DFT results

Crystal & Symmetry & Case & Method & Remark & Result \\
\hline
Ge & Fd-3m & ordered alloy with As on 1 of 16 Ge sites, neutral Ge15As cell of symmetry F-43m, in tension along [111], other stresses relaxed & GGA-PBEsol & - & Cauchy stress at 15% tensile strain 11.5 GPa; Cauchy stress at 17.5% tensile strain 12.0 GPa; Cauchy stress at 18.6% tensile strain 12.0 GPa; Cauchy stress at 20% tensile strain 12.0 GPa; Cauchy stress at 22.5% tensile strain 10.6 GPa \\
Ru(0001), with a full layer of H in fcc hollows & - & C atom (in C16H41HfN4, which has no bond to the surface; bonded to 2 H, N and C; C-N 1.46 Å, C-C 1.53 Å; one of 5 alike) of reacted Hf(NEt2)4 (turned into C16H41HfN4 (with H from the slab, with no bond to the surface)), coverage 0.63 per nm² & r²SCAN ΔSCF on r²SCAN+rVV10 geometries & its lab check passed, but had no case like this; other products may be lower; the hole is probably overscreened in this small cell; a charge-transfer final state, so the main line may lie higher & E$_{B}$(C 1s) (E$_{F}$ = 0, calibrated to one experimental line) 286.67 eV \\
the transition state in the aqueous cleavage of the Si-H bond of SiH-H on an edge of a ten-atom cage cut from silicon and capped with H, as on a (100) face (a cluster model of silicon) by F⁻ with NH4⁺ & - & 3 further explicit waters, etchant at 1 mol/L, its parts already together, direct path with no adduct; at this point: Si-F forms, Si-H breaks and H transfer & B3LYP-D4/C-PCM & - & distance between the central Si and the leaving H 1.915 Å; modulus of the imaginary frequency ω$_{i}$ 410 cm^-1; Si-F distance (forming bond) 1.741 Å; angle between the forming bond and the leaving-group bond 179 deg \\
otherwise H-covered InN(0001) & - & reaction In(CH3)3(g) + NH2* → NH(In(CH3)2)* + CH4(g) (exchange with a surface group; the two bonds swap partners) at a surface In atom, H on three top atoms in four, a neighbouring In bears H, 1.30 nm² cell & transition-state theory on r²SCAN+rVV10 & not checked against measurements; a lower path may exist; the surface rearranged as it relaxed & base-10 logarithm of the rate constant (s⁻¹) at 400 °C, with the adsorbed state as the initial state 4.2; base-10 logarithm of the rate constant (s⁻¹) at 550 °C, with the adsorbed state as the initial state 5.6; base-10 logarithm of the rate constant (s⁻¹) at 700 °C, with the adsorbed state as the initial state 6.6 \\
monoclinic HfO2 & P21/c & Nb on Hf's site next to S on O's site, charge -1, spin 1, on the O site with 3 Hf at a mean 2.08 Å, about C1 symmetry, nucleus: Hf with 6 O at 2.03 to 2.26 Å and 1 S at 2.53 Å, 3.48 Å from the atom with the most spin & PBEsol on HSE06 geometries & - & net spin within the atom's Voronoi cell 0.015 electrons \\
Al$_{4}$Sb$_{3}$As & No. 215 & Gd substitutional on Al, chemically ordered alloy & DD-RSH-CAM & - & d$_{NN}$(Gd–As) at q = 0 2.79 Å; distance of the Gd atom from the lattice site, charge 0 0.23 Å \\
a-In-Ga-O (cation ratio In:Ga = 1:5) & - & Ga atom (bonded to 5 O; 2.61 Å from the defect) at interstitial H (charge -1; as a hydroxyl; nearest metals Ga at 2.6 Å, Ga at 2.7 Å, Ga at 2.8 Å, Ga at 2.9 Å and Ga at 3.0 Å) & HSE06 on r²SCAN geometries & such values missed their lab check; a learned potential made the glass; metals trap two of the electrons, and in HSE06 such forms are almost never as stable as charge +1; includes a lasting rearrangement of the glass & ⁷¹Ga quadrupolar coupling constant C_Q 12.5 MHz \\
a-Ga-Zn-O (cation ratio Ga:Zn = 5:1) & - & O atom (bonded to 2 Ga and 1 Zn; 3.01 Å from the defect) at an O vacancy with one H 2.4 Å away (charge -1; as H on metal; the missing O was bonded to 3 Ga; the metals nearest to the vacant site are Ga at 1.5 Å, Ga at 1.7 Å, Ga at 2.1 Å, Ga at 3.1 Å and Zn at 3.4 Å) & LAK on r²SCAN geometries & such values missed their lab check; a learned potential made the glass; metals trap two of the electrons; the sign means little, as η is near 1 & nuclear quadrupole coupling constant C_Q of ¹⁷O 4.71 MHz \\
A-La$_{2}$O$_{3}$ & - & Si substitutional on La neighboring a F substitutional on O, charge +1, spin 1/2, on the O site with 6 La at a mean 2.73 Å, about C1 symmetry, nucleus: F with 5 La at 2.55 to 2.89 Å, part of the defect, 2.73 Å from the atom with the most spin & HSE06 hybrid DFT & this charge is never the stable one; the cell is far too small for this state; in a test radical the isotropic part was over 25% off the all-electron value & ¹⁹F hyperfine A-tensor eigenvalue with the smallest absolute value 1.50 MHz; intermediate-magnitude principal value of the ¹⁹F hyperfine tensor 2.68 MHz; ¹⁹F principal hyperfine coupling constant (largest in magnitude) 2.89 MHz; core spin-polarization component of the ¹⁹F isotropic HFCC 0.07 MHz \\
baddeleyite (ZrO$_{2}$) & - & Si substitutional on Zr neighboring a Cl substitutional on O, charge 0, spin 1/2, on the O site with 3 Zr at a mean 2.09 Å, about C1 symmetry, nucleus: Si with 5 O at 1.72 to 1.86 Å and 1 Cl at 2.35 Å, part of the defect, 4.67 Å from the atom with the most spin & DD-PBE0 on HSE06 geometries & this charge is never the stable one; the isotropic part lacks core polarization & isotropic part of the ²⁹Si hyperfine tensor -0.13 MHz; ²⁹Si anisotropic HFCC A$_{aniso}$ (A∥ = A$_{iso}$ + 2A_aniso) -0.07 MHz \\
interstitial O near the Si$_{2}$N$_{2}$O/Si(001) interface & - & depth 0.3 Å into Si measured from interface 2, 2 Si neighbours bonded at charge 0, 2 Si at charge -2, Fermi energy at the Si VBM, O$_{2}$-molecule reference & HSE06 hybrid DFT & one site in one model; its rebonding leaves an atom further out short of a bond; the defect moves or rebonds away from this site; not checked against measurements & formation energy for a defect charge of -1 -0.86 eV \\
oxygen vacancy close to the interface between amorphous Al$_{2}$O$_{3}$ and ($\bar{2}$01) β-Ga$_{2}$O$_{3}$ & - & at a depth of 3.7 Å in amorphous Al$_{2}$O$_{3}$ from interface 1, 3-fold coordinated by Al & TASK & one site in one model; shallow levels aren't counted; a lower structure may be missing & stable defect charge with Fermi energy at the valence band top of β-Ga$_{2}$O$_{3}$ 2 e; thermodynamically stable charge state with Fermi level at the conduction band edge of β-Ga$_{2}$O$_{3}$ 0.00 e \\
Sc segregated at the Σ9 (221)[1$\bar{1}$0] symmetric tilt grain boundary in bcc Mo & - & Γ = 1/0.89 atoms/nm² & GGA-PBEsol & the same calculation in r2SCAN missed its lab check & lowest segregation energy, referenced to a substitutional site in bulk Mo (negative values favour segregation) -1.18 eV \\
zinc-blende GaP & No. 216 & Ir substitutional on Ga, total magnetic moment 0 μB for q = 0 and 1 μB for q = -1, metastable configuration at q = -1 & r2SCAN meta-GGA & the spin is unsure; such values missed their lab check & ΔE$_{rel}$ at q = 0, initial geometry q = -1 0.17 eV; HR factor, q = 0, starting at the q = -1 geometry 10; effective mode energy in charge state 0, one-dimensional 0/-1 configuration coordinate 14 meV; ΔE$_{rel}$ at q = -1, initial geometry q = 0 0.14 eV; HR factor, q = -1, starting at the q = 0 geometry 9.2; effective mode energy in charge state -1, one-dimensional 0/-1 configuration coordinate 13 meV \\
In-Ga-Zn oxide (amorphous, 4:1:1 metal atomic ratio) & - & In atom (bonded to 5 O and 1 H; to 6 O without the defect; 1.80 Å from the defect) at interstitial H (charge -1; as H on metal; nearest metals Zn at 1.7 Å, In at 1.8 Å, Ga at 2.8 Å, In at 3.3 Å and In at 3.4 Å) & HSE06 on r²SCAN geometries & such values missed their lab check, which had only other elements; a learned potential made the glass; usually not the lowest form at this charge & QCC C_Q for In-115 -309 MHz \\
B$_{2}$H$_{6}$ adsorbate on the (110) face of chlorinated rutile TiO$_{2}$, 2.6 terminal Cl/nm² and 2.6 bridging Cl/nm² & - & coverage 0.87 per nm², reacted: split into B2H5 (on O) and H (on O), 1 B-H bond opened & r²SCAN+rVV10 & not checked against measurements; depends on the slab's thickness; other products may be lower & E$_{ads}$ for reactive adsorption from the gas phase (negative if exothermic) -1.35 eV \\